HfN3Sc2 (I4/mmm)
functional: r2SCAN
DOS near EF (about ±0.2 eV): 0.172 states/eV per atom